First-principles data

1. low-density a-InGaZnO4 (ρ = 5.24 g/cm³), H atom (neighbours Ga at 1.69 Å (which has 3 O), Ga at 1.82 Å (2 O); nearest O at 2.59 and 2.74 Å) at an O vacancy holding one H (charge -1; as H on metal; the missing O was bonded to 2 Ga and 1 Zn; nearest metals Ga at 1.7 Å, Ga at 1.8 Å, Zn at 3.1 Å, Zn at 3.3 Å and In at 3.4 Å): LAK on r²SCAN geometries (remark: such values missed their lab check, which had only other elements; a learned potential made the glass; metals trap two of the electrons, and in HSE06 such forms are almost never as stable as charge +1) C_Q(²H) 0.059 MHz, asymmetry parameter η of the electric field gradient tensor 0.36
2. a-In–Ga–Zn–O with cation ratio In:Ga:Zn = 3:1:2, H atom (neighbours In at 1.79 Å (which has 4 O), In at 2.06 Å (5 O); nearest O at 2.52 and 2.55 Å) at interstitial H (charge -1; as H on metal; nearest metals In at 1.8 Å, In at 2.1 Å, Zn at 2.6 Å, Ga at 3.1 Å and In at 3.2 Å): r²SCAN (remark: such values missed their lab check, which had only other elements; a learned potential made the glass; usually not the lowest form at this charge) C_Q(²H) 0.055 MHz, asymmetry parameter η of the electric field gradient tensor 0.30
3. a-In–Ga–Zn–O with cation ratio In:Ga:Zn = 2:1:1, H atom (neighbours Zn at 1.69 Å (which has 4 O), In at 1.91 Å (5 O); nearest O at 2.48 and 2.49 Å) at interstitial H (charge -1; as H on metal; nearest metals Zn at 1.7 Å, In at 1.9 Å, In at 2.6 Å, Zn at 2.7 Å and In at 3.0 Å): r²SCAN (remark: such values missed their lab check, which had only other elements; a learned potential made the glass; usually not the lowest form at this charge) C_Q(²H) 0.043 MHz, asymmetry parameter η of the electric field gradient tensor 0.50
4. amorphous In-Zn mixed oxide with a molar In-to-Zn ratio of 1:5, H atom (neighbours Zn at 1.71 Å (which has 3 O), Zn at 1.76 Å (3 O); nearest O at 2.90 and 2.98 Å) at an O vacancy holding one H (charge -1; as H on metal; the missing O was bonded to 4 Zn; nearest metals Zn at 1.8 Å, Zn at 1.9 Å, Zn at 2.4 Å, Zn at 2.6 Å and Zn at 3.2 Å): HSE06 on r²SCAN geometries (remark: such values missed their lab check, which had only other elements; a learned potential made the glass; it may ionize in a larger cell; metals trap two of the electrons, and in HSE06 such forms are almost never as stable as charge +1) C_Q(²H) 0.052 MHz, asymmetry parameter η of the electric field gradient tensor 0.51
5. amorphous In-Ga-Zn oxide (In:Ga:Zn = 4:2:3), H atom (of a hydroxyl; nearest O at 0.983 and 1.88 Å; its O has In at 2.14 Å (which has 6 O), In at 2.20 Å (6 O)) at interstitial H (charge -1; as a hydroxyl; nearest metals Zn at 2.5 Å, In at 2.5 Å, In at 2.5 Å, In at 2.7 Å and Zn at 2.9 Å): HSE06 on r²SCAN geometries (remark: such values missed their lab check, which had only other elements; a learned potential made the glass; it may ionize in a larger cell; metals trap two of the electrons, and in HSE06 such forms are almost never as stable as charge +1) C_Q(²H) 0.238 MHz, asymmetry parameter η of the electric field gradient tensor 0.07
6. amorphous Ga-Zn mixed oxide with a molar Ga-to-Zn ratio of 1:5, H atom (neighbours Zn at 1.63 Å (which has 3 O), Zn at 1.67 Å (3 O); nearest O at 2.76 and 2.80 Å) at an O vacancy holding one H (charge +1; as H on metal; the missing O was bonded to 4 Zn; nearest metals Zn at 1.7 Å, Zn at 2.1 Å, Zn at 2.7 Å, Zn at 2.7 Å and Ga at 3.2 Å): LAK on r²SCAN geometries (remark: such values missed their lab check, which had only other elements; a learned potential made the glass) C_Q(²H) 0.052 MHz, asymmetry parameter η of the electric field gradient tensor 0.83
7. Ga2O3 in the amorphous phase, H atom (neighbours Ga at 1.74 Å (which has 4 O), Ga at 1.77 Å (4 O); nearest O at 2.49 and 2.52 Å) at an O vacancy holding one H (charge +1; as H on metal; the missing O was bonded to 3 Ga; nearest metals Ga at 1.8 Å, Ga at 1.9 Å, Ga at 2.4 Å, Ga at 3.3 Å and Ga at 3.6 Å): LAK on r²SCAN geometries (remark: such values missed their lab check, which had only other elements; a learned potential made the glass) C_Q(²H) 0.079 MHz, asymmetry parameter η of the electric field gradient tensor 0.02
8. amorphous In-Ga-Zn oxide (In:Ga:Zn = 2:2:1), H atom (of a hydroxyl; nearest O at 0.988 and 1.71 Å; its O has In at 2.17 Å (which has 6 O), In at 2.24 Å (6 O), In at 2.28 Å (6 O)) at interstitial H (charge +1; as a hydroxyl; nearest metals In at 2.3 Å, Ga at 2.6 Å, In at 2.6 Å, In at 2.7 Å and Ga at 2.9 Å): LAK on r²SCAN geometries (remark: such values missed their lab check, which had only other elements; a learned potential made the glass) C_Q(²H) 0.221 MHz, asymmetry parameter η of the electric field gradient tensor 0.05
9. a-In–Ga–Zn–O with cation ratio In:Ga:Zn = 2:1:3, H atom (neighbours Ga at 1.61 Å (which has 3 O), In at 2.04 Å (5 O); nearest O at 2.56 and 2.68 Å; H at 2.19 Å) at an O vacancy holding two H (charge 0; as two H on metals; the missing O was bonded to 1 In, 1 Ga and 2 Zn; nearest metals Ga at 1.9 Å, Zn at 2.1 Å, Zn at 2.1 Å, In at 2.4 Å and Zn at 3.3 Å): HSE06 on r²SCAN geometries (remark: such values missed their lab check, which had only other elements; a learned potential made the glass) C_Q(²H) 0.091 MHz, asymmetry parameter η of the electric field gradient tensor 0.03
10. a-In–Ga–Zn–O with cation ratio In:Ga:Zn = 10:1:1, H atom (neighbours In at 1.92 Å (which has 5 O), In at 1.98 Å (5 O); nearest O at 2.46 and 2.51 Å) at interstitial H (charge -1; as H on metal; nearest metals In at 1.9 Å, In at 2.0 Å, Ga at 2.8 Å, Ga at 3.0 Å and In at 3.1 Å): LAK on r²SCAN geometries (remark: such values missed their lab check, which had only other elements; a learned potential made the glass; usually not the lowest form at this charge) C_Q(²H) 0.033 MHz, asymmetry parameter η of the electric field gradient tensor 0.88